DFT results

| Crystal | Symmetry | Case | lab value | Method | Valence band maximum below the vacuum level [eV] |
|---|---|---|---|---|---|
| cubic CaF2(311) surface | Fm-3m | 8.2-Å-thick slab | CaF2 (Fm-3m): ionisation energy 11.96 eV (printed as work function, Fermi energy plus half the gap) | LDA | 7.3 |